According to r2SCAN, Al3 Ba1 Zn1 (I4mm) has a lattice constant a of 4.434 Å and a lattice constant c of 11.55 Å.

At the r2SCAN level, a nitrogen-for-carbon substitution (N_C) in C1 Ge3 Si4 (Pmm2) (1/4 substitution) shows a lattice constant a of 3.766 Å, a lattice constant b of 7.432 Å, a lattice constant c of 5.178 Å, a mean distance from the doped site to its 4 nearest neighbours of 2.151 Å and a change in volume per atom of 0.544 %.

At the r2SCAN level, Cu1 O1 (P42/mmc) shows a lattice constant a of 2.894 Å, a lattice constant c of 5.125 Å, a density of 6.154 g/cm³, a mean distance to the nearest neighbour of 1.933 Å and a mean distance from Cu to its 4 nearest neighbours of 1.933 Å. As measured, Cu1 O1 (monoclinic, C2/c) has a density of 6.45 g/cm³ (293 K).

According to r2SCAN, Au2 Mg3 Zn2 (Cmmm) has a lattice constant a of 4.066 Å, a lattice constant b of 19.10 Å, a lattice constant c of 3.085 Å, a density of 8.287 g/cm³, a mean distance to the nearest neighbour of 2.671 Å and a shortest distance between two atoms of 2.437 Å.

At the HSE06 level, Bi1 Lu1 O3 (Pnma) shows a lattice constant a of 6.142 Å, a lattice constant b of 8.288 Å and a lattice constant c of 5.683 Å.

According to r2SCAN, In1 Sn2 Te3 (P-3m1) has a lattice constant a of 4.467 Å, a lattice constant c of 10.95 Å, a density of 6.451 g/cm³, a mean distance to the nearest neighbour of 3.155 Å and a shortest distance between two atoms of 3.150 Å.

According to r2SCAN, TiCu2 (Cmcm) has a lattice constant a of 7.917 Å, a lattice constant b of 4.524 Å, a lattice constant c of 4.376 Å, a density of 7.415 g/cm³, a mean distance to the nearest neighbour of 2.561 Å and a shortest distance between two atoms of 2.559 Å.

At the PBEsol level, a titanium-for-yttrium substitution (Ti_Y) in Ga4 Pd1 Rh3 Y2 (C222) (1/6 substitution) shows a lattice constant a of 5.798 Å, a lattice constant b of 5.784 Å, a lattice constant c of 10.24 Å, a mean distance from the doped site to its 16 nearest neighbours of 3.182 Å and a change in volume per atom of -1.796 %.

At the r2SCAN level, a gold-for-nickel substitution (Au_Ni) in Ni4 Pd4 Pt1 (I4/mmm) (1/12 substitution) shows a lattice constant a of 8.116 Å, a lattice constant c of 3.713 Å, a mean distance from the doped site to its 12 nearest neighbours of 2.726 Å and a change in volume per atom of 2.599 %.

According to r2SCAN, Al1 La5 Mg4 (P4/mmm) has a lattice constant a of 3.924 Å and a lattice constant c of 19.97 Å.

At the r2SCAN level, Cu1 Rh1 Ti1 (I4mm) shows a lattice constant a of 3.159 Å, a lattice constant c of 8.268 Å, a density of 8.627 g/cm³, a mean distance to the nearest neighbour of 2.603 Å and a shortest distance between two atoms of 2.590 Å.

At the HSE06 level, O3 Sb1 Sr1 (C2/m) shows a lattice constant a of 10.09 Å, a lattice constant b of 5.853 Å, a lattice constant c of 5.907 Å, a density of 5.977 g/cm³, a mean distance to the nearest neighbour of 2.127 Å and a β of the conventional cell of 124.9 °.

According to HSE06, Pt substituting for In in YInO3 (P63cm) (1 in 6) has a lattice constant a of 6.345 Å, a lattice constant c of 12.08 Å, a mean distance from the doped site to its 5 nearest neighbours of 2.149 Å and a change in volume per atom of 0.077 %.

According to r2SCAN+rVV10, a calcium-for-thallium substitution (Ca_Tl) (4-fold site) in S4 Tl4 Zr1 (C2/m) (1/12 substitution) has a lattice constant a of 14.07 Å, a lattice constant b of 3.823 Å, a lattice constant c of 10.38 Å, a mean distance from the doped site to its 4 nearest neighbours of 2.761 Å and a change in volume per atom of -1.545 %.

According to HSE06, Cd2GeSiP4 (I-4) has a lattice constant a of 5.725 Å, a lattice constant c of 10.65 Å, a density of 4.275 g/cm³, a mean distance to the nearest neighbour of 2.341 Å and a mean distance from Cd to its 4 nearest neighbours of 2.569 Å.

According to PBEsol, an iron-for-cobalt substitution (Fe_Co) (site 5 of 7) in Co1 Cu1 (P3m1) (x_Fe = 4.76%) has a lattice constant a of 2.472 Å, a lattice constant c of 28.78 Å, a mean distance from the doped site to its 12 nearest neighbours of 2.483 Å and a change in volume per atom of 0.151 %.